Simulation summary

Crystal  Space group  Method  Remark  Result
Zr3ZnO  Cmcm  r2SCAN+rVV10  -  shear modulus 84 GPa; Young's modulus 211 GPa
Sr2CuCoN2  P4_2/mnm  r2SCAN  -  magnetic moment 0.00 μB/atom
Nowotny–Juza LiMgAs  -  G0W0 with the Wannier-Mott model (from r2SCAN)  estimated for the indirect exciton, with the direct one at 3.01 eV, and with the binding by the Wannier-Mott model  computed optical gap by G0W0 and the Bethe-Salpeter equation 2.51 eV
Mg3MoO6  R-3  r2SCAN+rVV10  without LO-TO splitting  highest zone-center phonon 836 cm-1
Zr2O(AsO4)2  C2/m  r2SCAN  -  density 4.25 g/cm³; energy above competing phases -18 meV/atom; cohesive energy 5.74 eV/atom
KGaSb4  Pnma  strained cells' levels (r2SCAN, without spin-orbit coupling)  -  electrons' deformation potential 3.9 eV
Al2BiAs  P-4m2  ensemble Monte Carlo (on r2SCAN's valleys corrected by HSE06)  -  fall of the electrons' velocity between the field of its maximum and twice that field 11 %; maximum drift velocity of electrons 1.73 10⁷ cm/s; field at which electrons reach 90% of their maximum velocity 3.7 kV/cm; electron mobility along the field by Monte Carlo 7900 cm²/(V s)
MgZn2Se3  Cc  phonons at Γ and the response to a field (r2SCAN+rVV10)  -  static permittivity, as AMSET was given it 8.3; polar phonon's effective energy 34 meV